r2SCAN ΔSCF on r2SCAN+rVV10 geometries run on bare m-ZrO2(-111) surface, surface O atom (bonded to 2 Zr, and to Zr of the adsorbate; 0.1 Å above the adsorbate-free surface's top heavy atom) beside intact adsorbed Zr(NEtMe)4, surface concentration Γ = 0.75 nm⁻² (remark: its lab check passed, but had no case like this) finished: BE(O 1s) relative to E_vac of the surface prior to adsorption (single-line experimental calibration) = 534.56 eV, O 1s BE shift from the substrate signal = -0.59 eV, initial-state contribution to the O 1s core-level shift relative to the substrate peak = -0.58 eV, final-state relaxation term in BE(O 1s) − BE(substrate O 1s) = -0.01 eV
HSE06 ΔSCF on r2SCAN+rVV10 geometries run on amorphous InGaZnO4 with 6.9 OH groups/nm², O atom (in C3H10NOSn; bonded to H and Sn, and to Ga of the surface) of the adsorbed product of the step O-SnMe(NMe2)2* + H2O → O-SnMe(NMe2)(OH)* + HNMe2 (earlier: SnMe(NMe2)3 binds at O-H and loses NMe2 as HNMe2), surface concentration Γ = 0.86 nm⁻² (remark: its lab check passed, but had no case like this; one small patch, and a learned potential made the glass; the surface is metastable, as it has a lower form; the product may have lower forms) finished: BE(O 1s) relative to E_vac of the surface prior to adsorption (single-line experimental calibration) = 536.43 eV, O 1s BE shift from the substrate signal = 1.89 eV
HSE06 ΔSCF on r2SCAN+rVV10 geometries run on clean β-Ga2O3(010) surface, surface O atom (bonded to 2 Ga, and to B of the adsorbate; level with the adsorbate-free surface's top heavy atom) beside reacted BCl3 (split into BCl2 (on Ga and O) and Cl (on Ga)), surface concentration Γ = 0.73 nm⁻² (remark: its lab check passed, but had no case like this; the surface is metastable, as it has a lower form; other products may be lower) finished: BE(O 1s) relative to E_vac of the surface prior to adsorption (single-line experimental calibration) = 537.89 eV, O 1s BE shift from the substrate signal = 1.59 eV
PBEsol ΔSCF on r2SCAN+rVV10 geometries run on surface-hydroxylated m-HfO2(-111) (2.3 OH_t and 2.3 OH_br per nm²), O atom (in C8H20N2OTa; bonded to H and Ta, and to Hf of the surface) of the adsorbed product of the step O-Ta(NtBu)(NEt2)2* + H2O → O-Ta(NtBu)(NEt2)(OH)* + HNEt2 (earlier: Ta(NtBu)(NEt2)3 binds at O-H and loses NEt2 as HNEt2), surface concentration Γ = 0.76 nm⁻² (remark: its lab check passed, but had no case like this; the product may have lower forms) finished: BE(O 1s) relative to E_vac of the surface prior to adsorption (single-line experimental calibration) = 537.16 eV, O 1s BE shift from the substrate signal = 1.81 eV
HSE06 ΔSCF on r2SCAN+rVV10 geometries run on α-cristobalite SiO2(101) with 4.9 single silanols per nm², surface O atom (bonded to H and Si, and to Mn of the adsorbate; donating an H bond to O; 0.3 Å below the adsorbate-free surface's top heavy atom) beside the adsorbed product of the step O-H* + Mn(MeCp)(CO)3 → O-Mn(CO)3* + MeCpH, coverage 0.61 per nm² (remark: its lab check passed, but had no case like this; the product may have lower forms) finished: BE(O 1s) relative to E_vac of the surface prior to adsorption (single-line experimental calibration) = 538.74 eV, O 1s BE shift from the substrate signal = 0.79 eV
r2SCAN ΔSCF on r2SCAN+rVV10 geometries run on clean hexagonal La2O3(0001), O atom (bonded to C, and to La of the surface; one of 3 alike) of intact adsorbed Mo(CO)6, surface concentration Γ = 0.83 nm⁻² (remark: its lab check passed, but had no case like this; a bond of the surface opens; a little less sure, as it converged slowly) finished: BE(O 1s) relative to E_vac of the surface prior to adsorption (single-line experimental calibration) = 537.60 eV
PBEsol ΔSCF on r2SCAN+rVV10 geometries run on hydroxylated α-Al2O3(0001), with 15.3 bridging OH per nm², surface O atom (bonded to H and 2 Al, and to Hf of the adsorbate; level with the adsorbate-free surface's top heavy atom) beside the adsorbed product of the step O-H* + O-Hf(OH)3* → (O)2Hf(OH)2* + H2O (earlier: HfCl4 binds at O-H and loses Cl as HCl, then H2O replaces the grafted group's Cl with OH, releasing HCl (three times)), coverage 0.73 per nm² (remark: its lab check passed, but had no case like this; the product may have lower forms) finished: BE(O 1s) relative to E_vac of the surface prior to adsorption (single-line experimental calibration) = 536.40 eV, O 1s BE shift from the substrate signal = 2.06 eV
r2SCAN ΔSCF on r2SCAN+rVV10 geometries run on silicon (100) surface in the 2×1 reconstruction with one fluorine atom bonded to each dimer atom, O atom (in CO2; bonded to C) of reacted CO2 (inserted into a surface Si-Si bond), surface concentration Γ = 0.85 nm⁻² (remark: other products may be lower; less sure, as electrons probably drifted into a level that the hole pulls down) finished: BE(O 1s) relative to E_vac of the surface prior to adsorption (single-line experimental calibration) = 537.24 eV
HSE06 ΔSCF on r2SCAN+rVV10 geometries run on hydroxylated bixbyite In2O3(111) surface with 3.4 bridging OH groups per nm², surface O atom (bonded to H and In, and to Hf of the adsorbate; 0.5 Å above the adsorbate-free surface's top heavy atom) beside reacted Hf(NMe2)4 (turned into C8H25HfN4 (with H from the slab, on In and O)), surface concentration Γ = 0.56 nm⁻² (remark: its lab check passed, but had no case like this; other products may be lower) finished: BE(O 1s) relative to E_vac of the surface prior to adsorption (single-line experimental calibration) = 535.56 eV, O 1s BE shift from the substrate signal = 1.73 eV
PBEsol ΔSCF on r2SCAN+rVV10 geometries run on surface-hydroxylated anatase TiO2(001) (4.7 OH_t/nm²), surface O atom (bonded to H and Ti, and to Ti of the adsorbate; 0.4 Å above the adsorbate-free surface's top heavy atom) beside the adsorbed product of the step O-Ti(OMe)3* + H2O → O-Ti(OH)(OMe)2* + MeOH (earlier: Ti(OMe)4 monomer binds at O-H and loses OMe as MeOH), surface concentration Γ = 0.78 nm⁻² (remark: its lab check passed, but had no case like this; the real surface's full reconstruction is left out; the product may have lower forms) finished: BE(O 1s) relative to E_vac of the surface prior to adsorption (single-line experimental calibration) = 537.58 eV, O 1s BE shift from the substrate signal = 1.89 eV
r2SCAN ΔSCF on r2SCAN+rVV10 geometries run on ZnO(10-10) (wurtzite, clean surface), surface O atom (bonded to 2 Zn, and to W of the adsorbate; 0.3 Å above the adsorbate-free surface's top heavy atom) beside the adsorbed product of the step WF6 → WF5* + F*, surface concentration Γ = 0.75 nm⁻² (remark: its lab check passed, but had no case like this; the product may have lower forms; less sure, as electrons probably drifted into a level that the hole pulls down) finished: BE(O 1s) relative to E_vac of the surface prior to adsorption (single-line experimental calibration) = 537.10 eV, O 1s BE shift from the substrate signal = 1.63 eV, final-state relaxation term in BE(O 1s) − BE(substrate O 1s) = 0.20 eV
r2SCAN ΔSCF on r2SCAN+rVV10 geometries run on germanium (100) surface (2×1) whose dimers each carry one hydrogen atom and one OH group, with all the groups on the same side of the row, surface O atom (bonded to Ge, and to Zr of the adsorbate; level with the adsorbate-free surface's top heavy atom) beside the adsorbed product of the step O-H* + ZrCp(NMe2)3 → O-Zr(C5H5)(NMe2)2* + HNMe2, surface concentration Γ = 0.78 nm⁻² (remark: its lab check passed, but had no case like this; the product may have lower forms) finished: BE(O 1s) relative to E_vac of the surface prior to adsorption (single-line experimental calibration) = 534.65 eV
HSE06 ΔSCF on r2SCAN+rVV10 geometries run on pristine GaN (10-10) facet, O atom (in O4Ru; bonded to Ru) of reacted RuO4 (split into O3Ru (on Ga and N) and O (on Ga)), surface concentration Γ = 1.01 nm⁻² (remark: its lab check passed, but had no case like this; other products may be lower; less sure, as electrons probably drifted into a level that the hole pulls down) finished: BE(O 1s) relative to E_vac of the surface prior to adsorption (single-line experimental calibration) = 535.51 eV
PBEsol ΔSCF on r2SCAN+rVV10 geometries run on clean Ru(0001), O atom (bonded to C, and to Ru of the surface; one of 2 alike) of intact adsorbed Co(CO)3(NO), surface concentration Γ = 0.99 nm⁻² (remark: its lab check passed, but had no case like this; partly dissociated, with a bond stretched by over 18%) finished: binding energy of the O 1s photoemission line (zero at the Fermi level, calibrated using one measured line) = 531.16 eV
PBEsol ΔSCF on r2SCAN+rVV10 geometries run on bare (111) slab of bixbyite-phase Y2O3, surface O atom (bonded to H and 3 Y; 0.2 Å above the adsorbate-free surface's top heavy atom) beside reacted EtOH (split into C2H5O (on Y) and H (on O)), surface concentration Γ = 0.52 nm⁻² (remark: its lab check passed, but had no case like this; other products may be lower) finished: BE(O 1s) relative to E_vac of the surface prior to adsorption (single-line experimental calibration) = 536.53 eV, O 1s BE shift from the substrate signal = 2.49 eV
PBEsol ΔSCF on r2SCAN geometries run on monoclinic HfO2(001) film with TaN(001) top and bottom electrodes, O atom (bonded to 2 Hf at 1.89 to 2.12 Å and 1 Ta at 2.22 Å; 3.1 Å from the defect's centre; 2.0 Å into the monoclinic HfO2(001) from the electrode's outer plane) at Cl on O's site (2.2 Å into the monoclinic HfO2(001) from the electrode's outer plane) in a stack (remark: atoms' shifts narrowly missed their lab check; one small model of the interface; the stack has a lower, rebuilt form; the oxide's binding energies are probably too high) finished: O 1s CEBE (zero at E_F, scale calibrated to one measured line) = 531.74 eV